Simulation summary

RbClF in I4/mmm / r²SCAN / one-third of the trace of the high-frequency dielectric tensor: 2.526 / direction-averaged n(0): 1.589 / birefringence Δn (n_e − n_o): 0.419